Computed values

crystal & symmetry & case & functional & remark & result \\
\hline
Au$_2$P$_3$ & C2/m, monoclinic & -1.6% uniaxial strain along [010] & vdW-DF-cx & - & theoretical band gap E$_g$ 0.0 eV \\
SrAl$_2$SnO$_6$ & P4/mmm, tetragonal & - & rigid-ion Morse (force field) & without LO-TO splitting & highest-frequency Γ mode without LO–TO splitting 849 1/cm \\